r²SCAN-D4//ωB97X-D3(BJ) predicts that the gas-phase dissociative ionization e⁻ + Te(OH)(OtBu) → Te(OH)⁺ + OtBu + 2 e⁻ (remark: not checked against measurements) has an Eth (thermochemical, 0 K) of 10.85 eV.
B2GP-PLYP-D3(BJ)//ωB97X-D3(BJ) predicts that the gas-phase ion-pair formation e⁻ + MnCp(CO)2(PH3) → MnCp(CO)2⁻ + PH3⁺ + e⁻ (remark: not checked against measurements; the double hybrid and the other functionals disagree; spin-contaminated) has an Eth (thermochemical, 0 K) of 11.50 eV.